Simulation summary

MgCu2-type TmPt₂ / HSE06+D3 (remark: 4f moments left out) / magnetic moment 0.00 μB per atom
CeCu₂Si₂ (space group I4/mmm) / r2SCAN0 (remark: in its own antiferromagnetic order) / magnetic moment 0.00 μB per atom
Ba2CuTeO6 (space group C2/m) / HSE06+D3 (remark: in its own antiferromagnetic order) / magnetic moment 0.00 μB per atom
rock salt YbAs / r2SCAN+D3 (remark: in its own antiferromagnetic order) / magnetic moment 0.00 μB per atom